{"formula": "LuCaLiF6", "sg": "#143", "case": "+1.6% uniaxial strain along [1-100]", "xc": "SG4", "remark": "doubtful", "hole effective mass (harmonic mean over directions) [m0]": 8.658}